Simulation summary

According to r2SCAN, the barium platinum tin phosphide Ba2Pt6SnP (C2/m) has a DOS at E_F with SOC of 0.32 per eV per atom.